compound & system & method & remark & result \\
\hline
Cu4 supported on Si(100)-2×1 saturated with OH and H (one of each per dimer, all OH on the same side of the row) & lowest form found, unreacted with the surface & r2SCAN+rVV10 & this method missed its lab check; an atom lies within the surface; rests on an intact structure that is metastable against reacting with the surface; the flat form isn't level & energy per atom relative to the bulk metal 1.30 eV; energy released per atom on forming the adsorbed cluster from free gas-phase atoms (positive if exothermic) 2.84 eV; reaction energy for dissociation into adsorbed fragments of 2 and 2 atoms 1.05 eV \\
W_4 cluster on α-cristobalite SiO₂(101) with 4.9 Si-CH₃ groups per nm² & lowest form found, unreacted with the surface & rev-vdW-DF2 & the same calculation in r2SCAN+rVV10 missed its lab check & energy per atom relative to the bulk metal 4.34 eV; energy released per atom on forming the adsorbed cluster from free gas-phase atoms (positive if exothermic) 4.39 eV; reaction energy for dissociation into adsorbed fragments of 2 and 2 atoms 5.93 eV \\
Pd_3 on TiN(111) with the next N plane completely substituted by NH groups & lowest form found, unreacted with the surface & RPBE & the same calculation in r2SCAN+rVV10 missed its lab check; a lower flat form between the capping groups may have been missed; this method wrongly makes the bulk metal magnetic; an idealized termination & energy per atom relative to the bulk metal 1.76 eV \\